At the HSE level, scandium incorporated on the hafnium sublattice adjacent to tungsten incorporated on the hafnium sublattice (ScHf–WHf) in m-hafnium oxide (charge 0, spin 1/2, about C1 symmetry, nucleus: Sc with 7 O at 2.05 to 2.31 Å, part of the defect, 3.26 Å from the atom with the most spin) (remark: not checked against measurements) shows a ⁴⁵Sc quadrupolar coupling constant CQ of -12.9 MHz and an EFG asymmetry parameter η of 0.47.